Sn at the Σ9 (221)[1-10] symmetric tilt grain boundary in bcc Mo, substituting on the most compressed Mo site, one solute atom per 0.89 nm² by r2SCAN (remark: this method missed its lab check) => segregation energy from a substitutional site in bulk Mo (negative if bound) -0.35 eV